DFT results

Compound & Space group & System & Theory & Remark & Al 2p binding energy shift with respect to the pristine bulk [eV] \\
\hline
wurtzite AlN & P63mc, #186 & O-O pair (O_N–O_N), charge -2, atom: Al with 1 O at 1.72 Å, 2 N at 1.90 to 1.91 Å and 1 Al at 2.53 Å, 1.7 Å from the defect & HSE06 ΔSCF on r2SCAN geometries & such values missed their lab check, which had only other elements & -2.36 \\